{"formula": "near-interface Si dangling bond backed by three O, SiO2 on Si(001)", "case": "3.1 Å into the amorphous SiO2 from interface 1, total charge 0, reaction: Si-H + H2O → Si-OH + H2", "xc": "HISS", "remark": "one path at one site in one model; not checked against measurements", "energy of the initial state with respect to a lone neutral passivated site and a free H2O molecule [eV]": -0.32, "ΔETS relative to a lone neutral passivated DB and H2O gas [eV]": 1.54, "relative energy of the final state (zero = neutral passivated site alone + H2O gas) [eV]": -1.06}